compound; system; method; remark; total magnetisation (charge state +1) [Bohr magnetons]
baddeleyite-type HfO2; defect pair of a La-on-Hf substitution and a La-on-Hf substitution (La(Hf)–La(Hf)); DFT-HSE06; "the host may rearrange around La_Hf–La_Hf(+1); a lower state of La_Hf–La_Hf(+1) may be missing"; 1